DFT-HSE06 gives the (001) BaAgAsS3 surface (C2/m) (outermost layer Ba, subsurface AsS2, from the bulk band edges) an ionisation energy of 4.80 eV. DFT-r2SCAN gives a neutral Zn vacancy (V_Zn) in wolframite-type zinc tungsten oxide (zinc-rich environment) a formation energy of 6.88 eV. r²SCAN+rVV10 predicts that the (010) BaAgAuBi2 surface (P21/m) (outermost layer BaAgAuBi2, subsurface BaAgAuBi2) has a surface energy of 0.68 J/m2. r²SCAN+U predicts that the (Ca_Ti + Ti_Ca) defect complex in CaTiF5 (C2/c) (charge: 0) has an antisite pair formation energy (nearby sites) of 1.70 eV.